DFT results

| Compound | System | Method | Remark | Log10 of the uptake rate on Mo(110) over that on SiOCH (250 °C) | Log10 of the uptake rate on Mo(110) over that on SiOCH (400 °C) | Log10 of the uptake rate on Mo(110) over that on SiOCH (550 °C) |
|---|---|---|---|---|---|---|
| clean Mo(110) vs. SiOCH modelled as methylated a-SiO2 with 2.8 Si-CH3/nm² and 1.4 OH/nm² | initial uptake of MoO2Br2 with no inhibitor, precursor at 10 Pa | transition-state theory on r2SCAN+rVV10 (no better than guessing on published processes) | this method missed its lab check on sticking probabilities; first steps on ideal surfaces, not a film's selectivity; one patch of a glass that a learned potential made; the slab may have a lower form; this approach missed its lab check on selectivity; uptake on Mo(110) may be too high | 6.5 | 6.2 | 5.9 |